First-principles data

r2SCAN+U predicts that the (100) face of Rb2Cu3O4 (rubidium copper oxide) (#12) has a surface energy of 0.18 J/m2.